Calculated properties

Task: estimate the DFT-PBE result for AuCu3-type YSn3(111) surface (space group #221) (5.4 Å film) (remark: doubtful: it includes the strain energy of another functional's geometry).
Answer: surface energy 0.47 J/m2